Compound & Method & ΔE vs. initial structure [eV] \\
\hline
Si: the Si(001) surface with 1 Al and 3 N added, structure 7800b9 & PBEsol & -2.71 \\